{"compound": "SrCa2Au3(101) surface", "space_group": "P4/mmm", "system": "10.3-Å-thick slab", "method": "PBEsol", "density of states within about 0.2 eV of the Fermi energy [states/eV per atom]": 0.639}